Calculations on triclinic In<sub>4</sub>Te<sub>3</sub>S<sub>3</sub> in P1, No. 1 with DFT (PBEsol) (remark: doubtful) yield a low-frequency dielectric constant of 13.8.
With DFT (PBEsol), we obtain for vacancy-ordered double perovskite Cs<sub>2</sub>TeCl<sub>6</sub> a low-frequency dielectric constant of 7.4.
In experiments on NaNO2 (Imm2), the static permittivity is 8 (single crystal, 300 K, largest value). With DFT (PBE), we obtain for ferroelectric NaNO<sub>2</sub> a low-frequency dielectric constant of 5.3.
Experimentally, LiNbO3 (R3c) has a static permittivity of 28 (single crystal, along polar axis). Calculations on monoclinic LiNbO<sub>3</sub> in C2/c, No. 15 with r2SCAN meta-GGA yield a low-frequency dielectric constant of 20.2.